rhombohedral RbPdPbBi in R3m
functional: r²SCAN+rVV10
density of states at the Fermi level with spin-orbit coupling: 0.23 per eV per atom

BiCu2O3 in P21/c
functional: r²SCAN
density of states at the Fermi level with spin-orbit coupling: 0.24 per eV per atom